First-principles data

Σ13 (320)[001] symmetric tilt grain boundary in rock-salt TiN / RPBE (remark: not checked against measurements) / grain-boundary energy, γGB: 1.764 J/m²